DFT results

compound; space group; theory; result
NbRhPtCu; I-4m2; r²SCAN; "ε2 at 3 eV excluding the intraband (Drude) term 25; ε2 at 5 eV excluding the intraband (Drude) term 8.8"
Rh4CuIn3; P4/mmm; r²SCAN; "ε2 at 0.5 eV excluding the intraband (Drude) term 38; ε2 at 0.75 eV excluding the intraband (Drude) term 26; ε2 at 1 eV excluding the intraband (Drude) term 24; ε2 at 1.25 eV excluding the intraband (Drude) term 25; ε2 at 1.5 eV excluding the intraband (Drude) term 22; ε2 at 2 eV excluding the intraband (Drude) term 20"
LaAl12; I4/mmm; r²SCAN; "ε2 at 3 eV excluding the intraband (Drude) term 11; ε2 at 5 eV excluding the intraband (Drude) term 3.2"
Sr2MgNi4Ge3; P-4m2; r²SCAN; "ε2 at 0.5 eV excluding the intraband (Drude) term 72; ε2 at 0.75 eV excluding the intraband (Drude) term 36; ε2 at 1 eV excluding the intraband (Drude) term 26; ε2 at 1.25 eV excluding the intraband (Drude) term 19; ε2 at 1.5 eV excluding the intraband (Drude) term 18; ε2 at 2 eV excluding the intraband (Drude) term 12"
WCr; Pm-3m; r²SCAN; "ε2 at 3 eV excluding the intraband (Drude) term 26; ε2 at 5 eV excluding the intraband (Drude) term 26"
YMg4Pt5; P4/mmm; r²SCAN; "ε2 at 0.5 eV excluding the intraband (Drude) term 63; ε2 at 0.75 eV excluding the intraband (Drude) term 42; ε2 at 1 eV excluding the intraband (Drude) term 29; ε2 at 1.25 eV excluding the intraband (Drude) term 25; ε2 at 1.5 eV excluding the intraband (Drude) term 20; ε2 at 2 eV excluding the intraband (Drude) term 13"
Ce2CoRu; Pmmn; r²SCAN; "ε2 at 3 eV excluding the intraband (Drude) term 17; ε2 at 5 eV excluding the intraband (Drude) term 9.0"
Pd3PtAg3; R-3; r²SCAN; "ε2 at 3 eV excluding the intraband (Drude) term 10; ε2 at 5 eV excluding the intraband (Drude) term 4.9"
HfTi5C5; C2/m; r²SCAN; "ε2 at 3 eV excluding the intraband (Drude) term 13; ε2 at 5 eV excluding the intraband (Drude) term 9.9"
Hf2TiCu4Si4; Immm; r²SCAN; "ε2 at 3 eV excluding the intraband (Drude) term 16; ε2 at 5 eV excluding the intraband (Drude) term 11"
HfPd8Sb2; Immm; r²SCAN; "ε2 at 3 eV excluding the intraband (Drude) term 14; ε2 at 5 eV excluding the intraband (Drude) term 8.4"
RhPtGe2; Pmn21; r²SCAN; "ε2 at 0.5 eV excluding the intraband (Drude) term 3.5; ε2 at 0.75 eV excluding the intraband (Drude) term 7.3; ε2 at 1 eV excluding the intraband (Drude) term 15; ε2 at 1.25 eV excluding the intraband (Drude) term 18; ε2 at 1.5 eV excluding the intraband (Drude) term 20; ε2 at 2 eV excluding the intraband (Drude) term 20"
Zr3Rh2In3; P-62m; r²SCAN; "ε2 at 3 eV excluding the intraband (Drude) term 16; ε2 at 5 eV excluding the intraband (Drude) term 9.5"
CaPdGa2Si; Cmcm; r²SCAN; "ε2 at 0.5 eV excluding the intraband (Drude) term 23; ε2 at 0.75 eV excluding the intraband (Drude) term 37; ε2 at 1 eV excluding the intraband (Drude) term 39; ε2 at 1.25 eV excluding the intraband (Drude) term 26; ε2 at 1.5 eV excluding the intraband (Drude) term 22; ε2 at 2 eV excluding the intraband (Drude) term 18"
TiFe4Pt; F-43m; r²SCAN; "ε2 at 3 eV excluding the intraband (Drude) term 16; ε2 at 5 eV excluding the intraband (Drude) term 7.8"
ZrFe4P2; P42/mnm; r²SCAN; "ε2 at 3 eV excluding the intraband (Drude) term 14; ε2 at 5 eV excluding the intraband (Drude) term 9.1"